{"formula": "MoK2S3", "sg": "P321", "xc": "DFT-r2SCAN", "net magnetization [μ_B/atom]": 0.0}